DFT results

AsEu2I [#166], U: 5, valence: 2 / r2SCAN+U, with Eu²⁺ and U = 5 eV / position of the highest filled 4f level by r2SCAN+U: -1.0 eV / position of the lowest empty 4f level by r2SCAN+U: 9.5 eV